V_O filled by one H in amorphous In-Ga-O, In:Ga = 1:2, Ga–H–In bridge in charge state +1, Ga–H 1.66 Å, H–In 1.95 Å, min. H···O separation 2.70 Å by r2SCAN (remark: a learned potential made the glass; this method's wavenumbers just missed their lab check) => highest harmonic vibrational frequency of H 1581 cm-1, Bader charge of the hydrogen atom -0.45 e
F on O's site in amorphous In-Ga-Zn oxide (In:Ga:Zn = 2:1:3), mean over sites, Fermi level at the conduction band minimum, against ½F2 and ½O2 by HSE06 (remark: a learned potential made the glass; not checked against measurements; some of its traps are shallow in r2SCAN, and may ionise in a larger cell) => energy required to form the defect in charge state -1 0.72 eV